Computed values

Compound  Symmetry  System  measured  Method  EA [eV]
Zn2GeSiN4 (100)  P21, #4  ZnGeN-terminated, with N beneath, from the bulk band edges  -  HSE06  2.6
β-calcium tetraborate (110)  -  BO-terminated, with 2 O beneath, from the bulk band edges  -  r²SCAN  0.1
AgRu(SO4)2  C2/m  (10-1) surface, ending in O over 3 O, from the bulk band edges  -  HSE06  5.1
tetragonal BTO (100)  -  TiO2-terminated, with BaO beneath, from the bulk band edges  BaTiO3 (P4mm): electron affinity = 3.82 eV  HSE06  4.0
PbZr3O8  I-42m  (114) surface, ending in O (out of 3 O) over O, half a plane of O and 2 Zr, from the bulk band edges  -  r²SCAN  5.2
Sr2FeSbO6 (110)  I4/m, #87  Sr2O2-terminated, with O beneath, from the bulk band edges  -  r2SCAN+U  1.6
SrNi(SeO4)2 (10-14)  R-3, #148  O-terminated, with O and O beneath, from the bulk band edges  -  HSE06  3.7
NiSi64 (111)  P-43m, #215  terminated by 16 Si, with 16 Si and Ni beneath, from the bulk band edges  -  r²SCAN  4.4
CsNiF3  R-3m  (10-11) surface, ending in CsF over Cs, from the bulk band edges  -  r2SCAN+U  0.8
LuAG (LuAG)  -  (110) surface plane, terminated by a half layer of Al, with O beneath, from the bulk band edges  -  r²SCAN  2.0
Ge7Si9 (001)  Pm, #6  terminated by 4 Ge, with 4 Si beneath, from the bulk band edges  -  r²SCAN  4.3
MoSb2O6 (1-10)  P-1, #2  O-terminated, with MoSb2, O and 2 O beneath, from the bulk band edges  -  r²SCAN  4.8
Mg2InPN4  Pmn21  (230) surface, ending in MgIn (out of Mg4In2P2N4) over N, N, Mg3InP2N4 (out of Mg4In2P2N4) and N, from the bulk band edges  -  r²SCAN  2.1
chalcopyrite AGSe (102)  -  Se-terminated, with Ag2Ga2Se2 beneath, from the bulk band edges  -  HSE06  4.6
Ga2TeSe4  I4/m  (100) surface, ending in 2 Se over Ga2Te, from the bulk band edges  -  HSE06  4.2
Cs2PdH4 (100)  P42/mnm, #136  H-terminated, with Cs2PdH2 beneath, from the bulk band edges  -  r2SCAN+rVV10  1.5
BaAl2Se4 (110)  P4/nbm, #125  terminated by a half layer of Ba, with Se beneath, from the bulk band edges  -  HSE06  0.8
InTaF6 (110)  Fm-3m, #225  terminated by 2 F, with InTaF2 beneath, from the bulk band edges  -  HSE06  3.0
barium telluride (110)  Pm-3m, #221  BaTe-terminated, with BaTe beneath, from the bulk band edges  BaTe (cubic, Fm-3m): electron affinity = 1.43 eV (298 K)  r2SCAN+rVV10  2.8
SrBi2Nb2O9  Cmc21  (100) surface, ending in half a plane of O over Bi, from the bulk band edges  -  HSE06  4.8
C18H16CdN14O2  P-1  (01-1) surface, ending in H2N over HN, from the bulk band edges  -  HSE06  2.4
hafnium titanate (110)  Cmmm, #65  O-terminated, with Ti beneath, from the bulk band edges  -  r²SCAN  5.2
LiNO3  R-3c  (10-11) surface, ending in half a plane of LiO2 over NO, from the bulk band edges  -  HSE06  3.6
ferric vanadate (011)  Cmcm, #63  terminated by 3 O, with O beneath, from the bulk band edges  -  HSE06  5.7